Calculated properties

aqueous reaction HF + Si(OH)2(NHSiH3)(OP(O)(OH)2) → SiH3(NH2) + SiF(OH)2(OP(O)(OH)2), un-ionized molecules at 1 M in pure water, without explicit solvation
functional: PBE0-D3(BJ)/SMD//B3LYP-D4
remark: checked against only a few measurements; the continuum hydrates HF too weakly
ΔG_rxn at 25 °C: -58.3 kJ/mol

reaction Si(NH2)(NHSiH3)3 + H2SO4 → NH3 + Si(NHSiH3)3(OS(O)2(OH)) in water, un-ionized molecules at 1 M in pure water, without explicit solvation
functional: r2SCAN-D4/SMD//B3LYP-D4
remark: checked against only a few measurements
ΔG_rxn at 25 °C: -78.1 kJ/mol

the aqueous reaction H2O + Si(OH)3(OGa(OH)2(H2O)) → Si(OH)4 + Ga(OH)3(H2O), undissociated molecules at 1 mol/L in pure water, no explicit solvent
functional: r2SCAN-D4/SMD//B3LYP-D4
remark: checked against only a few measurements
ΔG_rxn at 25 °C: 11.9 kJ/mol

the aqueous reaction H2O + H16OSi10 (SMILES O[SiH]1[SiH]2[SiH2][SiH]3[SiH2][SiH]([SiH2]2)[SiH2][SiH]1[SiH2]3) → H18O2Si10 (SMILES O[SiH](O)[SiH]1[SiH2][SiH]2[SiH2][SiH2][SiH2][SiH]([SiH2]2)[SiH2]1), undissociated molecules at 1 mol/L in pure water, no explicit solvent
functional: PBE0-D3(BJ)/SMD//B3LYP-D4
remark: checked against only a few measurements
ΔG_rxn at 25 °C: -39.6 kJ/mol

the aqueous reaction H2O + GeHF(SiH3)2 → H2 + GeF(OH)(SiH3)2, undissociated molecules at 1 mol/L in pure water, no explicit solvent
functional: r2SCAN-D4/SMD//B3LYP-D4
remark: checked against only a few measurements
ΔG_rxn at 25 °C: -20.9 kJ/mol

the aqueous reaction HF + GeH(OH)2(GeH3) → H2 + GeF(OH)2(GeH3), undissociated molecules at 1 mol/L in pure water, no explicit solvent
functional: ωB97M-V/C-PCM//B3LYP-D4
remark: checked against only a few measurements
ΔG_rxn at 25 °C: -57.8 kJ/mol

process H2O2 + GeH2F(GeH3) → H2O + GeH2F(OGeH3) in the aqueous phase, un-ionized molecules at 1 M in pure water, without explicit solvation
functional: ωB97M-V/SMD//B3LYP-D4
remark: checked against only a few measurements
ΔG_rxn at 25 °C: -366.8 kJ/mol
ΔrE (electronic): -383.6 kJ/mol

the aqueous reaction CH3COOH + Si(OH)4 → Si(OH)3(OC(O)(CH3)) + H2O, undissociated molecules at 1 mol/L in pure water, no explicit solvent
functional: DLPNO-CCSD(T)/CBS//B3LYP-D4 plus ωB97M-V/SMD solvation
remark: checked against only a few measurements
ΔG_rxn at 25 °C: 22.6 kJ/mol

process H2O + SiH4 → SiH3(OH) + H2 in the aqueous phase, un-ionized molecules at 1 M in pure water, without explicit solvation
functional: ωB97M-V/SMD//B3LYP-D4
remark: checked against only a few measurements
ΔG_rxn at 25 °C: -55.1 kJ/mol
ΔrE (electronic): -43.2 kJ/mol

aqueous reaction CH6O6Si4 (SMILES C[Si]12O[SiH]3O[SiH](O[SiH](O3)O1)O2) + H2O → CH8O7Si4 (SMILES C[Si]1(O)O[SiH]2O[SiH](O)O[SiH](O2)O1), un-ionized molecules at 1 M in pure water, without explicit solvation
functional: ωB97M-V/C-PCM//B3LYP-D4
remark: checked against only a few measurements
ΔG_rxn at 25 °C: -39.2 kJ/mol

process H2O + Si2H6 → SiH3(OH) + SiH4 in the aqueous phase, un-ionized molecules at 1 M in pure water, without explicit solvation
functional: LC-ωPBE-D3(BJ)/SMD//B3LYP-D4
remark: checked against only a few measurements
ΔG_rxn at 25 °C: -70.0 kJ/mol

process HCl + SiH(SiH3)3 → H2 + SiCl(SiH3)3 in the aqueous phase, un-ionized molecules at 1 M in pure water, without explicit solvation
functional: r2SCAN-D4/SMD//B3LYP-D4
remark: checked against only a few measurements
ΔG_rxn at 25 °C: -59.1 kJ/mol

the aqueous reaction H2O + Si(OH)(GeH3)(SiH3)2 → Si(OH)2(SiH3)2 + GeH4, undissociated molecules at 1 mol/L in pure water, no explicit solvent
functional: DLPNO-CCSD(T)/CBS//B3LYP-D4 plus ωB97M-V/SMD solvation
remark: checked against only a few measurements
ΔG_rxn at 25 °C: -77.4 kJ/mol

the aqueous reaction H2O2 + GeH2(OH)(GeH3) → H2O + GeH2(OOH)(GeH3), undissociated molecules at 1 mol/L in pure water, no explicit solvent
functional: DLPNO-CCSD(T)/CBS//B3LYP-D4 plus ωB97M-V/SMD solvation
remark: checked against only a few measurements
ΔG_rxn at 25 °C: 4.1 kJ/mol

the aqueous reaction PH(O)(OCH2CH3)2 + H2O → CH3CH2OH + PH(O)(OH)(OCH2CH3), undissociated molecules at 1 mol/L in pure water, no explicit solvent
functional: DLPNO-CCSD(T)/CBS//B3LYP-D4 plus ωB97M-V/SMD solvation
remark: checked against only a few measurements
ΔG_rxn at 25 °C: -0.8 kJ/mol

the aqueous reaction H2O2 + Si(OH)3(OGe(OH)3) → Ge(OH)3(OOH) + Si(OH)4, undissociated molecules at 1 mol/L in pure water, no explicit solvent
functional: PBE0-D3(BJ)/SMD//B3LYP-D4
remark: checked against only a few measurements
ΔG_rxn at 25 °C: 17.9 kJ/mol

the aqueous reaction H2O + Sc(OH)2(NHSc(OH)2(H2O))(H2O) → Sc(OH)2(NH2)(H2O) + Sc(OH)3(H2O), undissociated molecules at 1 mol/L in pure water, no explicit solvent
functional: ωB97M-V/C-PCM//B3LYP-D4
remark: checked against only a few measurements
ΔG_rxn at 25 °C: -45.6 kJ/mol

reaction Si(NH2)2(OSiH3)(NHSiH3) + H3PO4 → SiH3(NH2) + Si(NH2)2(OSiH3)(OP(O)(OH)2) in water, un-ionized molecules at 1 M in pure water, without explicit solvation
functional: r2SCAN-D4/SMD//B3LYP-D4
remark: checked against only a few measurements
ΔG_rxn at 25 °C: -62.4 kJ/mol

aqueous reaction H2O + [BF2(OH)(OSiH3)]⁻ → [BF2(OH)2]⁻ + SiH3(OH), un-ionized molecules at 1 M in pure water, without explicit solvation
functional: DLPNO-CCSD(T)/CBS//B3LYP-D4 plus ωB97M-V/SMD solvation
remark: checked against only a few measurements
ΔG_rxn at 25 °C: 6.3 kJ/mol

aqueous reaction H2O2 + H16Si10 (SMILES [SiH2]1[SiH]2[SiH2][SiH]3[SiH2][SiH]1[SiH2][SiH]([SiH2]2)[SiH2]3) → H2O + H16OSi10 (SMILES O[Si]12[SiH2][SiH]3[SiH2][SiH]([SiH2][SiH]([SiH2]3)[SiH2]1)[SiH2]2), un-ionized molecules at 1 M in pure water, without explicit solvation
functional: LC-ωPBE-D3(BJ)/SMD//B3LYP-D4
remark: checked against only a few measurements
ΔG_rxn at 25 °C: -395.0 kJ/mol

process HF + Si(NH2)(NHSiH3)3 → SiF(NHSiH3)3 + NH3 in the aqueous phase, un-ionized molecules at 1 M in pure water, without explicit solvation
functional: r2SCAN-D4/SMD//B3LYP-D4
remark: checked against only a few measurements; the continuum hydrates HF too weakly
ΔG_rxn at 25 °C: -94.6 kJ/mol

process H2O2 + GeH2F(SiH3) → H2O + GeHF(OH)(SiH3) in the aqueous phase, un-ionized molecules at 1 M in pure water, without explicit solvation
functional: PBE0-D3(BJ)/SMD//B3LYP-D4
remark: checked against only a few measurements
ΔG_rxn at 25 °C: -373.0 kJ/mol

process H2O + InCl2(SbH2)(H2O) → InCl2(OH)(H2O) + SbH3 in the aqueous phase, un-ionized molecules at 1 M in pure water, without explicit solvation
functional: ωB97M-V/SMD//B3LYP-D4
remark: checked against only a few measurements
ΔG_rxn at 25 °C: 65.5 kJ/mol
ΔrE (electronic): 87.7 kJ/mol

formation of Hf(OH)3(ONH2) and Hf(OH)4 from NH2OH and Hf(OH)3(OHf(OH)3) in an aqueous medium, un-ionized molecules at 1 M in pure water, without explicit solvation
functional: r2SCAN-D4/SMD//B3LYP-D4
remark: checked against only a few measurements
ΔG_rxn at 25 °C: -13.6 kJ/mol

process H2O + SnH3(SiH3) → SiH3(OH) + SnH4 in the aqueous phase, un-ionized molecules at 1 M in pure water, without explicit solvation
functional: ωB97M-V/SMD//B3LYP-D4
remark: checked against only a few measurements
ΔG_rxn at 25 °C: -59.1 kJ/mol
ΔrE (electronic): -43.3 kJ/mol

reaction CH3COOH + Si(OH)(OSiH3)3 → Si(OSiH3)3(OC(O)(CH3)) + H2O in aqueous solution, un-ionized molecules at 1 M in pure water, without explicit solvation
functional: PBE0-D3(BJ)/SMD//B3LYP-D4
remark: checked against only a few measurements
ΔG_rxn at 25 °C: 24.4 kJ/mol

the aqueous reaction H3PO4 + Ti(OH)2(OOH)(NHTi(OH)3) → Ti(OH)2(OOH)(OP(O)(OH)2) + Ti(OH)3(NH2), undissociated molecules at 1 mol/L in pure water, no explicit solvent
functional: ωB97M-V/SMD//B3LYP-D4
remark: checked against only a few measurements
ΔG_rxn at 25 °C: -74.1 kJ/mol
ΔrE (electronic): -77.5 kJ/mol

the aqueous reaction H2O2 + SiH(GeH3)(SiH3)2 → H2O + Si(OH)(GeH3)(SiH3)2, undissociated molecules at 1 mol/L in pure water, no explicit solvent
functional: LC-ωPBE-D3(BJ)/SMD//B3LYP-D4
remark: checked against only a few measurements
ΔG_rxn at 25 °C: -393.6 kJ/mol

process H2O + SiH(OH)(PH2)(SiH3) → Si(OH)2(PH2)(SiH3) + H2 in the aqueous phase, un-ionized molecules at 1 M in pure water, without explicit solvation
functional: DLPNO-CCSD(T)/CBS//B3LYP-D4 plus ωB97M-V/SMD solvation
remark: checked against only a few measurements
ΔG_rxn at 25 °C: -77.6 kJ/mol

the aqueous reaction Br2 + Te(GeH3)(GeH2OH) → TeBr(GeH3) + GeH2Br(OH), undissociated molecules at 1 mol/L in pure water, no explicit solvent
functional: PBE0-D3(BJ)/SMD//B3LYP-D4
remark: checked against only a few measurements
ΔG_rxn at 25 °C: -145.3 kJ/mol

process H2O + Si(OH)(OSiH3)(NHSiH3)2 → SiH3(OH) + Si(OH)2(NHSiH3)2 in the aqueous phase, un-ionized molecules at 1 M in pure water, without explicit solvation
functional: ωB97M-V/SMD//B3LYP-D4
remark: checked against only a few measurements
ΔG_rxn at 25 °C: 7.9 kJ/mol
ΔrE (electronic): 24.2 kJ/mol

process H2O2 + Si(OH)(SiH3)2(SnH3) → H2O + Si(OH)(SiH3)(SnH3)(OSiH3) in the aqueous phase, un-ionized molecules at 1 M in pure water, without explicit solvation
functional: ωB97M-V/SMD//B3LYP-D4
remark: checked against only a few measurements
ΔG_rxn at 25 °C: -515.0 kJ/mol
ΔrE (electronic): -532.0 kJ/mol